Simulation summary

[revPBE] NbTi3O8 (C2/m, no. 12) (remark: doubtful: the run may have ended in a false, metastable or unconverged electronic or spin state): total magnetic moment per atom = 0.01 Bohr magnetons per atom
[GGA-PBE] Sr2Ni2In (C2/c): total magnetic moment per atom = 0.00 Bohr magnetons per atom
[r²SCAN] Cr2S3 (R-3, no. 148): total magnetic moment per atom = 0.00 Bohr magnetons per atom
[GGA-PBE] NiMn (P4/mmm, no. 123): total magnetic moment per atom = 0.00 Bohr magnetons per atom
[r²SCAN] NiAs-type CrSb (P63/mmc): total magnetic moment per atom = 1.54 Bohr magnetons per atom
[r²SCAN] Ba2TiVS6 (P-3m1, no. 164), biaxial ε_∥ = +2%, (0001) plane: total magnetic moment per atom = 0.06 Bohr magnetons per atom
[GGA-PBE] MnZnSb2O7 (C2, no. 5), uniaxial strain ε = -1.6% along [010]: total magnetic moment per atom = 0.45 Bohr magnetons per atom
[HSE] BaMnO3 (R3m): total magnetic moment per atom = 0.20 Bohr magnetons per atom
[rSCAN] TiAgCoAl (P4mm, no. 99): total magnetic moment per atom = 0.26 Bohr magnetons per atom
[r²SCAN] Cu2CdHfO4 (P-3m1, no. 164): total magnetic moment per atom = 0.02 Bohr magnetons per atom
[PBE+U] Rb3CrO3 (P2_13, no. 198): total magnetic moment per atom = 0.43 Bohr magnetons per atom
[GGA-PBE] tetragonal Mn2Sb (P4/nmm), -1.6% biaxial strain in the (001) plane: total magnetic moment per atom = 0.00 Bohr magnetons per atom; vs expt.: unstrained Mn2Sb (P4/nmm): saturation moment per atom 0.633 μB
[GGA-PBEsol] KFeCl3 (Pnma, no. 62), biaxial ε_∥ = +0.75%, (010) plane: total magnetic moment per atom = 0.80 Bohr magnetons per atom
[revPBE] YBaCuFeO5 (P4mm, no. 99), uniaxial strain ε = +3% along [001]: total magnetic moment per atom = 0.49 Bohr magnetons per atom
[GGA-PBE] NbMnB2 (Amm2), spins ferromagnetic: total magnetic moment per atom = 0.46 Bohr magnetons per atom
[SCAN] MnCoTi2O6 (R3): total magnetic moment per atom = 0.20 Bohr magnetons per atom